Simulation summary

With r²SCAN, we obtain for trigonal B4P3As in No. 156 a formation energy of -0.37 eV/atom.
With HSE, we obtain for tetragonal PtIr2 in No. 139 a density of states within about 0.2 eV of the Fermi level of 0.908 states/eV per atom and a mean Fermi velocity of 5.995 10⁵ m/s.
Calculations on trigonal Ga3In3P5As in No. 156 with r²SCAN yield a lattice constant a of 4.040 Å and a lattice constant c of 19.86 Å.
Calculations on the (100) surface of Zn3STe2 in Imm2 (12.4 Å film) with WC yield an electron affinity of 3.39 eV.
With HSE, we obtain for the (010) surface of CdZnO2 in Cmc21 (19.0 Å film) a surface energy of 1.06 J/m2.
Calculations on a (100) film of Zr2PdH2 (about 8 Å thick, with O for the outermost H) with HSE yield a density of states within about 0.2 eV of the Fermi level of 0.344 states/eV per atom.
Calculations on the Hf_Nb defect (site 1 of 2) in monoclinic RhNb in No. 10 (1 in 12) with r2SCAN+SOC (remark: doubtful: it includes the strain energy of another functional's geometry) yield a substitution energy of -0.86 eV.
With AM05, we obtain for the (100) surface of Cs2RbNbOF5 in I4mm (9.9 Å film) (remark: doubtful: the average over energy may be far from the value at the Fermi level itself, and can even change the other way) a density of states within about 0.2 eV of the Fermi level of 0.529 states/eV per atom.
With GGA-PBEsol, we obtain for Bi replacing Al (next to 6 Al and 8 Ru) in Ru2Al3 in I4/mmm (1/15 substitution) a density of states within about 0.4 eV of the Fermi level of 0.252 states/eV per atom.
With DSH, we obtain for the H_O defect in cubic nickel orthosilicate in No. 227 (12.5% H) a calculated gap between filled and empty levels of 2.185 eV, a net spin moment of the cell of 7 μB and a largest spin moment on one atom of 1.840 μB.
Calculations on Nb6AlGa in Pm-3 with WC (remark: doubtful: it includes the strain energy of another functional's geometry) yield an energy of mixing from Nb3Al and Nb3Ga in the Pm-3n structure of -3.090 meV/atom.
Calculations on the Si_Ge defect in tetragonal La4Ge2As in No. 122 (1 in 8) with HISS yield a density of states within about 0.4 eV of the Fermi level of 0.630 states/eV per atom.
Calculations on hexagonal AlHf2B6 in No. 191 with optB88-vdW (remark: doubtful: it includes the strain energy of another functional's geometry) yield a formation energy of -0.68 eV/atom.
Calculations on the (100) surface of tetragonal GaSrN in No. 129 (7.5 Å film) with WC yield a density of states within about 0.2 eV of the Fermi level of 0.301 states/eV per atom.
Calculations on the Pb_Ag defect in monoclinic SnHgAg2Se2Te2 in No. 5 (1 in 8) with HSE yield a calculated widest gap near the Fermi level of 0.433 eV and a calculated gap between filled and empty levels of 0.000 eV.
Calculations on orthorhombic InScYN3 in No. 59 with r²SCAN yield a volume of 12.9 Å³/atom.